Computed values

At the PBEsol level, the (11-20) surface of alpha-LiGaO2 in R-3m (8.7 Å film) shows a surface energy σ of 1.64 J/m².

At the r²SCAN level, a (110)-oriented surface of aluminium nitride (AlN) in F4̄3m, #216 (18.5 Å thick layer) (remark: doubtful: it includes the strain energy of another functional's geometry) shows a surface energy σ of 2.56 J/m².

At the PBE level, the (100) surface of TaWN2 in Imm2 (4.4 Å film) shows a surface energy σ of 2.54 J/m².

At the PBE level, a (001)-oriented surface of titanium(IV) oxide-II in Pbcn, #60 (7.4 Å thick layer) shows a surface energy σ of 1.12 J/m². Experimentally, TiO2 (rutile, P42/mnm) has a mean surface energy of 2.2 J/m² (calorimetry).

According to PBE, a (112̄0)-oriented surface of Ge₃C in R3m, #160 (5.4 Å thick layer) (remark: doubtful: it includes the strain energy of another functional's geometry) has a surface energy σ of 0.60 J/m².

At the r²SCAN level, a (112̄0)-oriented surface of magnesium beryllium arsenide (MgBe₂As₂) in P3̄m1, #164 (11.3 Å thick layer) shows a surface energy σ of 0.77 J/m².

According to r²SCAN, a (112̄0)-oriented surface of indium mononitride (InN) (7.2 Å thick layer) (remark: doubtful: it includes the strain energy of another functional's geometry) has a surface energy σ of 1.48 J/m².

At the PBE level, a (010)-oriented surface of zirconium titanium niobium nitride (ZrTiNb₂N₄) in C2/m, #12 (7.8 Å thick layer) shows a surface energy σ of 2.49 J/m².